Pb2Cd2SeS3 [I4/mmm]
functional: PBE
remark: doubtful: it includes the strain energy of another functional's geometry
E_mix (ref. PbCdS₂ and PbCdSe₂, both P4/mmm): -3.007 meV per atom